Calculated properties

Within r2SCAN meta-GGA, LiThTeF3 [#187] is found to have a computed E_gap of 0.4 eV. LiSrGa3 [R-3m] was studied in r2SCAN meta-GGA, where its computed E_gap equals 0.0 eV. Within HSE06 hybrid DFT, BiI2Cl [#71] is found to have a computed E_gap of 2.1 eV. lithium hexachloroniobate (LiNbCl6) [#148] was studied in HSE06 hybrid DFT, where its computed E_gap equals 3.2 eV. KNaCa2(CO3)2F2 [#164] was studied in r2SCAN meta-GGA, where its computed E_gap equals 5.1 eV. CsTi2As2H [#123] was studied in r2SCAN+rVV10, where its computed E_gap equals 0.0 eV. Within DD-RSH-CAM with spin-orbit coupling, dirubidium telluride (Rb2Te) [#194] is found to have a computed E_gap of 3.0 eV. In experiments on Rb2Te (phase not stated), the band gap is 3.3 eV. Within HSE06 hybrid DFT, Au2BiP2 [C2/m] is found to have a computed E_gap of 0.1 eV.